When the reaction BH3(g) → BH2* + H* (dissociative adsorption) at the two atoms of one dimer (bare Si and bare Si) on clean Si(001)-2×1, with one As atom just under the site (2.36 nm² cell) is calculated with transition-state theory on r2SCAN+rVV10 (remark: this method missed its lab check on barriers), the log10 of the surface reaction rate constant in s⁻¹, starting from the adsorbed state, at 400 °C is 12.1. We ran HSE06 hybrid DFT on Mg_Hf in ordered Hf₀.₅Zr₀.₅O₂ (#7) (ordered alloy, lowest-energy configuration for each charge state) (remark: not checked against measurements) and found that its lowest eigenvalue of the elastic dipole tensor in charge state -2, with the Fermi level at the VBM (positive for lattice expansion) is -1.2 eV, its P_2 (principal elastic dipole components ordered P_1 ≤ P_2 ≤ P_3, positive = expansive), q = -2, E_F = E_VBM is 4.9 eV and its largest elastic dipole eigenvalue at charge -2, Fermi energy at the valence-band maximum (positive if the lattice expands) is 6.4 eV. We ran DD-RSH-CAM on Bᵢ in Si₂CN₄ (#41) (remark: a lower state may be missing; a further charge may be stable; the carriers may be the host's own; a charge may not be stable; this method missed its lab check) and found that its minimum stable charge state is -3 e. When an ordered monolayer of the carboxylic acid C11H5F17O2 (R-COOH → RCOO* + H*, R = 1H,1H,2H,2H-perfluorodecyl, H* on a surface anion) on bare (1̄11)-oriented monoclinic HfO₂ surface (3.44 molecules/nm², 3 per cell) is calculated with rev-vdW-DF2 (remark: this kind of calculation missed its lab check), the coating thickness t (highest atom of the surface before coating to highest atom of the monolayer, H ignored) is 13.3 Å.